Within r2SCAN, InYTe$_{2}$ (indium yttrium telluride) (R3m, #160) (remark: doubtful: the gap is so narrow that the bands may be inverted) is found to have a harmonic average of the effective mass of holes over crystal directions of 0.192 m₀.

Al$_{2}$BGaN$_{4}$ (P3m1, #156) was studied in TPSS, where its harmonic average of the effective mass of holes over crystal directions equals 0.734 m₀.

CdHg3ZnS5 (R3m) was studied in r2SCAN+D3(BJ), where its harmonic average of the effective mass of holes over crystal directions equals 0.163 m₀.

Within PBEsol, TlInMo$_{2}$O$_{8}$ (thallium indium molybdenum oxide) (P$\bar{3}$m1, #164) is found to have a harmonic average of the effective mass of holes over crystal directions of 1.885 m₀, a Hill-averaged shear modulus G$_{H}$ of 14.94 GPa, a modulus of elasticity (Hill average) of 39.43 GPa, a stiffness matrix element C11 of 82.61 GPa and a stiffness matrix element C12 of 41.75 GPa.

Sc$_{2}$GaAlN$_{4}$ (scandium gallium aluminum nitride) (C2/m, #12) was studied in r2SCAN, where its harmonic average of the effective mass of holes over crystal directions equals 0.601 m₀.

Within r2SCAN, CdMg$_{4}$S$_{4}$Se (I$\bar{4}$m2, #119) (remark: doubtful) is found to have a harmonic average of the effective mass of holes over crystal directions of 0.664 m₀.

RbLiGeF6 (P312) was studied in r2SCAN+D3(BJ)-ATM (remark: doubtful), where its harmonic average of the effective mass of holes over crystal directions equals 7.837 m₀.

Within r2SCAN, TlIn4I4Br (Immm) (remark: doubtful) is found to have a harmonic average of the effective mass of holes over crystal directions of 0.301 m₀.